Calculated properties

harmonic transition-state theory on RPBE//rev-vdW-DF2 predicts that the reaction chd* → cyclo[CH2CHCHCHCHCH]* + H* on Ru(0001) precovered with 1.9 (Cp) per nm² (1.59 nm² cell, chd: 1,3-cyclohexadiene) (remark: any barrier to entering the layer is left out; may be too fast, as any rise to the separated fragments isn't counted) has a log10 of the reactive sticking coefficient at 300 °C, neglecting site blocking by the layer of -5.2.

harmonic transition-state theory on optB88-vdW//rev-vdW-DF2 gives adsorbed Rh(acac)(CO)2 → adsorbed Rh(acac)(CO) + adsorbed CO on Rh(111) pre-covered by CH3 at 6.4 nm⁻² (1.57 nm² cell, acac: acetylacetonate) (remark: the same calculation in rev-vdW-DF2 missed its lab check on clean surfaces' barriers; any barrier to entering the layer is left out; may be too fast, as any rise to the separated fragments isn't counted) a log10 of the reactive sticking coefficient at 300 °C, neglecting site blocking by the layer of 0.0.

harmonic transition-state theory on RPBE//rev-vdW-DF2 gives the reaction Ti(C6H6)2* → Ti(cyclo[CCHCHCHCHCH])(C6H6)* + H* on Si-terminated C54-TiSi2(111) precovered with 3.9 N(CH3)2 per nm² (1.82 nm² cell) (remark: the surface itself rearranges; the layer rearranges into a higher form than its reference, and a lower one may exist; the search may have missed a lower arrangement of the layer; may be too fast, as any rise to the separated fragments isn't counted) a log10 of the reactive sticking coefficient at 300 °C, neglecting site blocking by the layer of -39.6.

harmonic transition-state theory on RPBE//rev-vdW-DF2 gives the reaction Si2H6* → 2 SiH3* on Si-terminated NbSi2(10-12) precovered with 7.8 CH3O per nm² (periodic surface cell of 1.53 square nanometres) (remark: the surface itself rearranges; the barrier may be too low, as DFT didn't follow the whole path) a log10 of the reactive sticking coefficient at 300 °C, neglecting site blocking by the layer of -38.6.

harmonic transition-state theory on rev-vdW-DF2 predicts that the reaction Ir(cod)(Cp)* → Ir(cyclo[CCH2CH2CHCHCH2CH2CH])(Cp)* + H* on Ir(111) precovered with 5.6 CO per nm² (1.61 nm² cell, cod: 1,5-cyclooctadiene) (remark: this method missed its lab check on clean surfaces' barriers; any barrier to entering the layer is left out; may be too fast, as any rise to the separated fragments isn't counted) has a log10 of the reactive sticking coefficient at 300 °C, neglecting site blocking by the layer of -1.0.

harmonic transition-state theory on r²SCAN+rVV10//rev-vdW-DF2 gives the elementary step SiH3Cl* → SiH2Cl* + H* on the Cl-precovered (8.9 per nm²) Si-terminated IrSi(011) surface, axes b < a < c (periodic surface cell of 1.57 square nanometres) (remark: the same calculation in rev-vdW-DF2 missed its lab check on clean surfaces' barriers; the saddle has no imaginary mode on a rigid slab; any barrier to entering the layer is left out; DFT didn't follow the whole path) a log10 of the reactive sticking coefficient at 300 °C, neglecting site blocking by the layer of -7.2.

harmonic transition-state theory on optB88-vdW//rev-vdW-DF2 gives the decomposition of surface-bound BH3 to surface-bound BH2 and H on Mo(321) with 6.3 coadsorbed I atoms per nm² (periodic surface cell of 1.11 square nanometres) (remark: the same calculation in rev-vdW-DF2 missed its lab check on clean surfaces' barriers; any barrier to entering the layer is left out) a log10 of the reactive sticking coefficient at 300 °C, neglecting site blocking by the layer of 0.0.

harmonic transition-state theory on optB88-vdW//rev-vdW-DF2 predicts that cleavage of Si2H6* to 2 SiH3* on Si-terminated tetragonal MoSi2(112) at 6.5 nm⁻² Br precoverage (periodic surface cell of 1.24 square nanometres) (remark: the same calculation in rev-vdW-DF2 missed its lab check on clean surfaces' barriers; the layer has a lower arrangement that the search missed; the surface itself rearranges; DFT didn't follow the whole path) has a log10 of the reactive sticking coefficient at 300 °C, neglecting site blocking by the layer of -17.2.

harmonic transition-state theory on r²SCAN+rVV10//rev-vdW-DF2 predicts that loss of CO from adsorbed RuCl2(CO)3, giving RuCl2(CO)2* and CO*, on Al-terminated RuAl(100) already carrying 5.6 CH3 per nm² (periodic surface cell of 1.07 square nanometres) (remark: the same calculation in rev-vdW-DF2 missed its lab check on clean surfaces' barriers; the layer rearranges into a higher form than its reference, and a lower one may exist; any barrier to entering the layer is left out; may be too fast, as any rise to the separated fragments isn't counted) has a log10 of the reactive sticking coefficient at 300 °C, neglecting site blocking by the layer of 0.0.

harmonic transition-state theory on optB88-vdW//rev-vdW-DF2 gives the dissociation of adsorbed SiH3N(CH3)2 into adsorbed SiH2N(CH3)2 and H on O-covered, Si-terminated tetragonal WSi2(112) (12.9 O nm⁻²) (periodic surface cell of 1.24 square nanometres) (remark: the same calculation in rev-vdW-DF2 missed its lab check on clean surfaces' barriers; the surface itself rearranges; may include a further rebuilding of the surface; any barrier to entering the layer is left out; may be too fast, as any rise to the separated fragments isn't counted) a log10 of the reactive sticking coefficient at 300 °C, neglecting site blocking by the layer of -4.4.

harmonic transition-state theory on r²SCAN+rVV10//rev-vdW-DF2 gives the reaction Cu(P(CH3)3)(acac)* → Cu(acac)* + P(CH3)3* on Al-terminated θ-CuAl2(001) precovered with 15.9 Al per nm² (1.83 nm² cell, acac: acetylacetonate) (remark: the same calculation in rev-vdW-DF2 missed its lab check on clean surfaces' barriers; may be too fast, as any rise to the separated fragments isn't counted) a reactive sticking coefficient at 300 °C (log10) of 0.0.